Calculations on Gd₃VO₇ (No. 20) with DFT (r2SCAN) yield a Curie-Weiss temperature θCW of -19 K.
With r²SCAN+U, we obtain for AgZnCo₂F₈ (No. 65) a Curie-Weiss temperature θCW of -45 K.
Calculations on Mn₄SiO₄(TeO₃)Cl₂ (No. 11) with r²SCAN+U+rVV10 yield a Curie-Weiss temperature θCW of -127 K.
Calculations on Na₃TiP₃O₉N (No. 1) with r²SCAN+U yield a Curie-Weiss temperature θCW of 2.1 K.
With r²SCAN+U+rVV10, we obtain for WF5 (C2/c) a Curie-Weiss temperature θCW of 6.6 K.
With r²SCAN+rVV10, we obtain for BaLaNiS3 (Cmcm) a Curie-Weiss temperature θCW of -3.3 K.
With DFT (r2SCAN), we obtain for Ti₂TeS₂ (No. 11) a Curie-Weiss temperature θCW of 333 K.
With DFT (r2SCAN), we obtain for KCoHfS₃ (No. 11) a Curie-Weiss temperature θCW of -286 K.
With DFT (r2SCAN), we obtain for GaRhTaO₆ (No. 102) a Curie-Weiss temperature θCW of -2.6 K.
Measurements on Gd2O3 (Ia-3) find a Curie-Weiss temperature of -18 K. With DFT (r2SCAN), we obtain for gadolinium oxide (Gd₂O₃) (No. 206) a Curie-Weiss temperature θCW of -29 K.
Calculations on Ba₃FeGe₅O₁₄ (No. 5) with r²SCAN+U yield a Curie-Weiss temperature θCW of -1.2 K.
Calculations on Cu₂FeGaO₄ (No. 164) with r²SCAN+U yield a Curie-Weiss temperature θCW of 2.5 K.